compound; symmetry; system; method; remark; result
Mo2Ir3Co3; P-6m2; W substituting for Mo (site 1 of 2), 1 in 6; DFT-LDA; -; "density of states within about 0.4 eV of the Fermi energy 0.894 states/eV per atom; spin polarisation near the Fermi level 1.67 %; M_tot per cell 3.169 Bohr magnetons; highest spin magnetic moment among all atomic sites 0.391 Bohr magnetons"
PdTe4; Pmna, orthorhombic; selenium substituting for tellurium (4-fold site), 1 in 32; DFT-LDA; -; density of states within about 0.4 eV of the Fermi energy 0.513 states/eV per atom
Cu3Mg2P; P6_3/mmc, hexagonal; cadmium substituting for magnesium, 1 in 12; GGA-PBEsol; -; density of states within about 0.4 eV of the Fermi energy 0.237 states/eV per atom
Ga3CuEu; I4mm, tetragonal; -; r²SCAN; not the ground state; "density of states within about 0.4 eV of the Fermi energy 1.307 states/eV per atom; spin polarisation near the Fermi level 74.83 %; highest spin magnetic moment among all atomic sites 6.792 Bohr magnetons"
Al9Pd13; P-3m1, trigonal; indium substituting for aluminum (site 1 of 3), 1 in 18; GGA-PBEsol; -; density of states within about 0.4 eV of the Fermi energy 0.315 states/eV per atom
AgAu4La2Ge3; P-4m2, tetragonal; -; r²SCAN+rVV10+SOC; -; density of states within about 0.4 eV of the Fermi energy 0.405 states/eV per atom
Zr3Ge2; P4/mbm, tetragonal; -; DFT-LDA; -; density of states within about 0.4 eV of the Fermi energy 0.728 states/eV per atom
ZnMn4N3; P6_3/mmc, hexagonal; cadmium substituting for zinc, 25% Cd; r²SCAN; -; "density of states within about 0.4 eV of the Fermi energy 0.466 states/eV per atom; spin polarisation near the Fermi level 15.26 %; M_tot per cell 58.28 Bohr magnetons; highest spin magnetic moment among all atomic sites 3.593 Bohr magnetons"
Hf2Zr4CN5; Pmmm; S substituting for N (site 1 of 3), 1 in 20; GGA-PBEsol; -; density of states within about 0.4 eV of the Fermi energy 0.315 states/eV per atom
Pd2LaMg10; P-1, triclinic; neutral hydrogen interstitial, 26-atom cell; r²SCAN+SOC; -; density of states within about 0.4 eV of the Fermi energy 0.455 states/eV per atom
Ti2ZrN3; P-3m1, trigonal; neutral nitrogen vacancy (site 2 of 4), 48-atom cell; HSE12; -; density of states within about 0.4 eV of the Fermi energy 0.291 states/eV per atom
MoSr2O4; Fmmm, orthorhombic; -; r²SCAN; -; density of states within about 0.4 eV of the Fermi energy 0.353 states/eV per atom
MoV3; Fm-3m, cubic; neutral molybdenum vacancy, 32-atom cell; r²SCAN+D3(BJ)+SOC; -; density of states within about 0.4 eV of the Fermi energy 1.284 states/eV per atom
ScY4Se7; Cm, monoclinic; neutral scandium-on-yttrium antisite defect (site 3 of 4), 36-atom cell; DFT-LDA; -; density of states within about 0.4 eV of the Fermi energy 0.272 states/eV per atom
ordered Zr0.25Ti0.75Se2; R-3m, rhombohedral; -; r²SCAN+D3(BJ); -; density of states within about 0.4 eV of the Fermi energy 0.225 states/eV per atom
GaAu6Mg5; C2/m, monoclinic; -; MGGAC; doubtful; density of states within about 0.4 eV of the Fermi energy 0.313 states/eV per atom
Cu3AsSe4; I-42m, tetragonal; chromium substituting for arsenic, 1 in 4; r²SCAN+rVV10; -; "density of states within about 0.4 eV of the Fermi energy 0.421 states/eV per atom; spin polarisation near the Fermi level 6.19 %; M_tot per cell 2.043 Bohr magnetons; highest spin magnetic moment among all atomic sites 2.723 Bohr magnetons"
Ti2Ta2Ru3Cu; R3m; neutral Ti vacancy (next to 3 Cu and 5 Ru), 32-atom cell; r²SCAN; -; density of states within about 0.4 eV of the Fermi energy 0.478 states/eV per atom
A15 AlNb3; -; beryllium substituting for aluminum, 1 in 8; GGA-PBEsol; -; density of states within about 0.4 eV of the Fermi energy 1.249 states/eV per atom
HfTiSb; P4/nmm; neutral Hf-on-Sb antisite, 24-atom cell; DFT-LDA; -; density of states within about 0.4 eV of the Fermi energy 0.838 states/eV per atom
Al2GaHf; I4/mmm, tetragonal; -; r²SCAN+D3(BJ)-ATM; -; density of states within about 0.4 eV of the Fermi energy 0.279 states/eV per atom
RuTaP; Pnma, orthorhombic; -; optB88-vdW; -; density of states within about 0.4 eV of the Fermi energy 0.352 states/eV per atom
ordered BaIn2.5Ga1.5; C222, orthorhombic; -; r²SCAN; -; density of states within about 0.4 eV of the Fermi energy 0.269 states/eV per atom
D019 Ti3Sn; P63/mmc; Ge substituting for Sn, 1 in 6; r²SCAN; -; density of states within about 0.4 eV of the Fermi energy 1.071 states/eV per atom